Simulation summary

We ran HSE06 with spin-orbit coupling where it matters on Bi1 Ga1 Ge7 O18 in P-1 and found that its average electron effective mass is 0.34 m_0.
We ran HSE06 with spin-orbit coupling where it matters, over all directions on Ga7 Hg4 In1 O16 in C2/m and found that its average electron effective mass is 0.21 m_0.
When CdIn3GeN5 in P21 is calculated with HSE06 with spin-orbit coupling where it matters, over all directions, the average electron effective mass is 0.12 m_0.